Simulation summary

At the HSE level, rhombohedral NaMoO₂ (space group #166) shows a computed band gap of 0.00 eV.